Computed values

At the DFT-r2SCAN level, interstitial H in zinc-blende ZnS [F-43m] (charge -1, atom: S with 4 Zn at 2.31 to 2.67 Å, 4.5 Å from the defect) shows a Bader charge of S (ground state) of -0.94 e and a change in the Bader charge of S (from the perfect crystal) of 0.00 e.